Computed values

crystal & case & method & remark & nearest-neighbor O-Mo distance (shortest) [Å] & Bader partial charge on the O solute [e] & O solute Voronoi volume [Å3] \\
\hline
O atom occupying an interstitial site at the asymmetric Σ23 (5 -14 3)/(-5 -13 6) interface between bcc Mo grains misoriented by 40.5° & site ranked 63 of 86 from the most stable by a learned potential, 0.66 solute atoms per nm² & r²SCAN & it moved off that site as it relaxed & 1.96 & -1.21 & 12.2 \\